HSE06 predicts that an O atom (bonded to 2 Si at 1.62 to 1.65 Å with an angle of 119°; 5.2 Å from the defect's centre; 1.2 Å into the amorphous SiO2 from the interface) at an O vacancy (charge -2; 2.5 Å into the monoclinic HfO2 from the interface) in a stack of m-HfO2(001) on a-SiO2 (remark: one small model of the interface) has a net charge on O from ground-state IAO population analysis of -0.93 e.
HSE06 predicts that an O atom (bonded to 2 Al at 1.83 to 1.85 Å and 1 Ga at 2.02 Å; 4.4 Å from the defect's centre; 1.0 Å into the amorphous Al2O3 from the interface) at an O vacancy (charge +2; 0.8 Å into the β-Ga2O3 from the interface) in a stack of a-Al2O3 on (-201)-oriented β-Ga2O3 (remark: one small model of the interface; the glass has partly ordered; includes a wider rearrangement of the stack) has a net charge on O from ground-state IAO population analysis of -0.86 e.
HSE06 predicts that an O atom (bonded to 2 Si at 1.62 Å with an angle of 141°; 2.0 Å from the defect's centre; 1.8 Å into the amorphous SiO2 from the interface) at a Si dangling bond (backed by two O and one Si) with added F (charge 0; 1.7 Å into the amorphous SiO2 from the interface) in a stack of SiO2 on Si0.75Ge0.25(110) strained to Si (remark: one small model of the interface) has a net charge on O from ground-state IAO population analysis of -0.91 e.
HSE06 on HSE06+D3(BJ) geometries gives an O atom (bonded to 2 Al at 1.73 to 1.76 Å with an angle of 116°; 3.5 Å from the defect's centre; 1.7 Å into the amorphous Al2O3 from the interface) at an O dangling bond (backed by two Al) (charge +1; 0.1 Å into the amorphous Al2O3 from the interface) in a stack of amorphous Al2O3 on single-layer MoS2 (remark: one small model of the interface; includes a wider rearrangement of the stack; atoms move off their sites; the defect has rebonded away from its first site) a net charge on O from ground-state IAO population analysis of -0.96 e.
HSE06 gives an O atom (bonded to 2 Ge at 1.74 to 1.76 Å with an angle of 135°; 2.2 Å from the defect's centre; 0.2 Å into the amorphous GeO2 from the interface) at an O vacancy (charge 0; 0.9 Å into the Ge from the interface) in a stack of GeO2/Ge(001) (remark: one small model of the interface) a net charge on O from ground-state IAO population analysis of -0.82 e.
HSE06 predicts that an O atom (bonded to 3 Al at 1.84 to 1.88 Å; 3.0 Å from the defect's centre; 6.3 Å into the amorphous Al2O3 from the interface) at an O vacancy (charge +2; 3.8 Å into the amorphous Al2O3 from the interface) in a stack of Al2O3/Si(001) (remark: one small model of the interface; includes a wider rearrangement of the stack; an unsure alignment) has a net charge on O from ground-state IAO population analysis of -0.87 e.
HSE06 gives an O atom (bonded to 2 Si at 1.64 Å with an angle of 154°; 3.8 Å from the defect's centre; 0.3 Å into the Si from the interface) at a Si dangling bond (backed by three Si, a model of the Pb1 centre) with added S (charge -1; at the interface) in a stack of SiO2 on Si(001) (remark: one small model of the interface) a net charge on O from ground-state IAO population analysis of -0.90 e.
HSE06 predicts that an added O atom (bonded to 3 In at 2.06 to 2.17 Å; 2.5 Å into the amorphous InGaZn4O7 from the interface) at interstitial O (charge 0; 2.5 Å into the amorphous InGaZn4O7 from the interface) in a stack of amorphous Al2O3 on amorphous InGaZn4O7 (remark: one small model of the interface; includes a wider rearrangement of the stack; atoms move off their sites) has a net charge on O from ground-state IAO population analysis of -0.89 e.
HSE06 gives an O atom (bonded to 3 Si at 1.74 to 1.96 Å; 4.2 Å from the defect's centre; 1.8 Å into the amorphous SiO2 from the interface) at an O vacancy (charge +2; 5.1 Å into the amorphous SiO2 from the interface) in a stack of SiO2/Si3N4 stack (remark: one small model of the interface) a net charge on O from ground-state IAO population analysis of -0.84 e.
HSE06 gives an O atom (bonded to 3 Si at 1.74 to 1.78 Å; 4.4 Å from the defect's centre; 1.5 Å into the amorphous SiO2 from the SiO2/HfO2 interface nearest the channel's upper face) at an O vacancy (charge +2; 0.1 Å into the amorphous HfO2 from the SiO2/HfO2 interface nearest the channel's upper face) in a stack of HfO2/SiO2 on Si(001) (remark: one small model of the interface; includes a wider rearrangement of the stack; atoms move off their sites) a net charge on O from ground-state IAO population analysis of -0.85 e.
HSE06 gives an O atom (bonded to 3 Al at 1.75 to 1.96 Å; 2.3 Å from the defect's centre; 5.4 Å into the amorphous Al2O3 from the other interface) at an O vacancy (charge +2; 5.2 Å into the amorphous Al2O3 from the interface) in a stack of amorphous Al2O3 film on amorphous InGa3Zn2O8 (remark: one small model of the interface) a net charge on O from ground-state IAO population analysis of -0.88 e.
HSE06 predicts that an O atom (bonded to 1 N at 1.23 Å and 1 Hf at 2.35 Å with an angle of 115°; bonded to the added N; 0.1 Å into the amorphous HfO2 from the interface) at an O vacancy with added N (charge +3; spin moment 2 μB; 0.1 Å into the amorphous HfO2 from the interface) in a stack of amorphous HfO2 film on amorphous InGa3Zn2O8 (remark: one small model of the interface; includes a wider rearrangement of the stack; atoms move off their sites) has a net charge on O from ground-state IAO population analysis of -0.22 e.